DFT results

Ca₂Au₂InAl₃ (Cm) by r2SCAN meta-GGA -> intensity reflection coefficient at 450 nm 59 %, intensity reflection coefficient at 550 nm 53 %, intensity reflection coefficient at 633 nm 55 %, intensity reflection coefficient at 650 nm 55 %
Ba₃Ag₂P₄ (C2/m) by r2SCAN+rVV10 -> intensity reflection coefficient at 450 nm 36 %, intensity reflection coefficient at 550 nm 35 %, intensity reflection coefficient at 633 nm 32 %, intensity reflection coefficient at 650 nm 32 %
ZrTiZnAl (P4mm) by r2SCAN meta-GGA -> intensity reflection coefficient at 450 nm 48 %, intensity reflection coefficient at 550 nm 52 %, intensity reflection coefficient at 633 nm 54 %, intensity reflection coefficient at 650 nm 54 %
Mg₆ZnIn (P-6m2) by r2SCAN meta-GGA -> intensity reflection coefficient at 450 nm 86 %, intensity reflection coefficient at 550 nm 84 %, intensity reflection coefficient at 633 nm 84 %, intensity reflection coefficient at 650 nm 84 %
Mg₃Pt₃Ga₂ (P6₃/mcm) by r2SCAN meta-GGA -> intensity reflection coefficient at 450 nm 62 %, intensity reflection coefficient at 550 nm 69 %, intensity reflection coefficient at 633 nm 78 %, intensity reflection coefficient at 650 nm 79 %
YNi₅B₂ (Immm) by r2SCAN meta-GGA -> intensity reflection coefficient at 450 nm 58 %, intensity reflection coefficient at 550 nm 60 %, intensity reflection coefficient at 633 nm 64 %, intensity reflection coefficient at 650 nm 65 %
Li₂Nd₂Ge₃ (Cmcm) by r2SCAN meta-GGA -> intensity reflection coefficient at 450 nm 46 %, intensity reflection coefficient at 550 nm 49 %, intensity reflection coefficient at 633 nm 47 %, intensity reflection coefficient at 650 nm 47 %
Mg₂AgBi (P4/mmm) by r2SCAN meta-GGA -> intensity reflection coefficient at 450 nm 60 %, intensity reflection coefficient at 550 nm 61 %, intensity reflection coefficient at 633 nm 65 %, intensity reflection coefficient at 650 nm 66 %